Formula; Space group; Method; Bulk modulus [GPa]
YIn2GaN4; P3m1; DFT (PBEsol); 135